First-principles data

formula & case & functional & remark & result \\
\hline
conversion of singlet octahedral [GaBr$_{2}$(H$_{2}$O)$_{4}$]⁺ to singlet trigonal bipyramidal [GaBr$_{2}$(H$_{2}$O)$_{3}$]⁺ in aqueous solution & balanced with H2O(l) & LC-ωPBE-D3(BJ)/SMD//B3LYP-D4 with no outer waters & not checked against measurements & standard Gibbs energy change (ΔG°, 25 °C) 0.2 kJ mol⁻¹ \\
substitutionally Mo-doped MgZnO$_{2}$ (Pmc21, 6.25% of Mg sites, 1.3×10²¹ cm⁻³) & ordered alloy, periodic array of neutral dopants, at the undoped r2SCAN lattice, site symmetry 1, no spin-orbit coupling & DFT-r2SCAN & not checked against measurements; another form is close in energy, and other methods may prefer it & shift ΔE of the lowest CBM-derived majority-spin level upon doping -0.205 eV; lowest majority-spin CBM sublevel spectral weight 78 %; majority-spin energy shift due to doping of the second-lowest-lying level of the split conduction band bottom 0.238 eV; majority-spin weight of the second-lowest level split from the CBM 19 % \\